Sb2Te3, Pb substitutional on Sb in a sheet, 25% Pb
functional: LDA
work function φ: 5.22 eV

MgYPt2(110) slab (Fm-3m), 9.4 Å film
functional: LDA
work function φ: 3.70 eV

ZrTiZnGa(100) slab (I-4m2), 8.3 Å film
functional: r2SCAN
work function φ: 3.96 eV

Ta5Au(100) slab (Cmmm), 6.9 Å film
functional: PBEsol
work function φ: 4.30 eV

Nb2MoZn (P4/mmm), (110) surface, 4.6 Å film
functional: rev-vdW-DF2
work function φ: 4.92 eV

Ta5Ga3(101) slab (I4/mcm), 11.3 Å film
functional: r2SCAN+SOC
work function φ: 4.28 eV

Cr3N2(0001) slab (R-3c), 9.4 Å film
functional: PBEsol
work function φ: 5.69 eV

La3Ga2Ge4, (001) surface slab, about 8 Å thick (on the ordered crystal's own axes)
functional: optB88-vdW
work function φ: 4.04 eV

CoNiCu3, (11-20) film, about 7 Å thick
functional: BLYP
work function φ: 3.79 eV

Ti2VC(11-20) slab (P63/mmc), 7.3 Å film
functional: AM05
work function φ: 2.82 eV

Ti5Mn4Cu(110) slab (P4/mmm), 4.2 Å film
functional: r2SCAN
remark: doubtful
work function φ: 4.12 eV

Nb3ReSe8 (Cm), isolated sheet, 2 layers
functional: vdW-DF-cx
remark: doubtful
work function φ: 5.46 eV

Ag2Zn8Ga(100) slab (C2/m), 13.4 Å film
functional: HSE12
work function φ: 4.06 eV

RhAuGa3(110) slab (C2/m), 8.7 Å film
functional: PBEsol
work function φ: 4.66 eV

NbCrSi(10-10) slab (P-62m), 17.1 Å film
functional: PBEsol
work function φ: 4.35 eV

TiCu3Al2(10-10) slab (P63/mmc), 3.5 Å film
functional: r2SCAN+rVV10
work function φ: 4.35 eV

Ca2PdCuAl4(010) slab (Amm2), 8.3 Å film
functional: r2SCAN
work function φ: 3.84 eV

V4Pd5, (001) surface slab, about 7 Å thick, with Ag for the outermost Pd
functional: r2SCAN
remark: doubtful: this method may have relaxed the cell to another structure than the given one
work function φ: 4.03 eV

GaGe2Bi(110) slab (I-42d), 6.4 Å film
functional: r2SCAN
remark: doubtful
work function φ: 4.56 eV

MoCoNi2Si5(010) slab (Imm2), 7.6 Å film
functional: optPBE-vdW
work function φ: 4.69 eV

Hf2Ni4ZnIn, (10-10) surface slab, about 7 Å thick
functional: r2SCAN
work function φ: 3.98 eV

WPtAu(001) slab (P4/nmm), 12.3 Å film
functional: HSE06
remark: doubtful
work function φ: 5.04 eV

La2Pd6B(0001) slab (P-3m1), 21.2 Å film
functional: r2SCAN+SOC
work function φ: 3.83 eV

Ti3Nb3GeSi2, (10-10) surface slab, about 12 Å thick (on the ordered crystal's own axes), with Pt for the outermost Si
functional: PBEsol
work function φ: 4.28 eV

Ir2Si(100) slab (Pnma), 5.3 Å film
functional: HSE06
work function φ: 5.22 eV

Sr4Ca3 (I4/mmm), (101) surface, 9.1 Å film
functional: r2SCAN
work function φ: 2.60 eV

Au8Zn2Sn (C2/m), (100) surface, 21.2 Å film
functional: vdW-DF2
work function φ: 5.13 eV

RhCoP(101) slab (P4/nmm), 9.0 Å film
functional: LDA
work function φ: 4.60 eV

NbIr2(001) slab (I41/amd), 6.0 Å film
functional: LDA
work function φ: 5.17 eV

ZrRuIn, (010) film, about 12 Å thick ({001} on the underlying tetragonal axes), with Zn for the outermost In
functional: HSE12s
work function φ: 2.90 eV

TiNiCu2(010) slab (P21/m), 3.8 Å film
functional: r2SCAN
work function φ: 4.34 eV

Hf2NbAl (Cmcm), (010) surface, 9.9 Å film
functional: r2SCAN
work function φ: 3.84 eV